[HSE06 on r2SCAN+rVV10 geometries] Pca2₁ Hf0.5Zr0.5O2 with 3.12% Ba on cation sites, compensated by vacancies on 1.56% of O sites, (111) film under 0% biaxial strain, one quasirandom Zr16Hf15BaO63 supercell, lowest of the unconstrained polarization-reversal paths found, 32 f.u. reversed: computed VBM–CBM gap (at the transition state) = 5.39 eV
[ωB97X-D3(BJ)] WH3Cl2 + AlH3 → WH4Cl + AlH2Cl (gas-phase ligand exchange): Δ_rS(298 K, 1 bar) = 18.1 J/(mol K), zero-point energy difference (products minus reactants) = 2.1 kJ/mol